Simulation summary

Calculations on Co4MgSc5 in R-3m, no. 166 with r2SCAN meta-GGA yield a magnetisation μ0M in r2SCAN of 0.08 T.